{"compound": "atomic H adsorbed on Co/Si-terminated CoSi(100) precovered with 2.6 acac per nm²", "system": "1.56 nm² cell, acac: acetylacetonate", "method": "r2SCAN+rVV10//rev-vdW-DF2", "remark": "the same calculation in rev-vdW-DF2 missed its lab check on clean surfaces; the slab's lower magnetic state isn't used; the clean surface's cell may differ in width", "ΔΔE_ads vs. clean surface (positive = weaker binding) [eV]": 0.00}
{"compound": "CH3OH adsorbed on Mo(110) precovered with 1.1 PhMe per nm²", "system": "simulation cell of 1.75 nm² in the surface plane", "method": "optB88-vdW//rev-vdW-DF2", "remark": "the same calculation in rev-vdW-DF2 missed its lab check on clean surfaces; the clean surface's cell may differ in width", "ΔΔE_ads vs. clean surface (positive = weaker binding) [eV]": 0.08}
{"compound": "TaI5 on Si-terminated TaSi2(10-12) with 3.9 preadsorbed N(CH3)2 per nm²", "system": "simulation cell of 1.53 nm² in the surface plane", "method": "RPBE//rev-vdW-DF2", "remark": "the same calculation in rev-vdW-DF2 missed its lab check on clean surfaces; an adsorbed state may be short-lived; it may split as it lands; it binds differently on the clean surface", "ΔΔE_ads vs. clean surface (positive = weaker binding) [eV]": 0.86}
{"compound": "HCO on Me-amd-precovered Ru(0001) (3.1 Me-amd/nm²)", "system": "1.59 nm² cell, Me-amd: N,N'-dimethylacetamidinate", "method": "RPBE//rev-vdW-DF2", "remark": "the same calculation in rev-vdW-DF2 missed its lab check on clean surfaces; an adsorbed state may be short-lived; the clean surface's cell may differ in width", "ΔΔE_ads vs. clean surface (positive = weaker binding) [eV]": 0.82}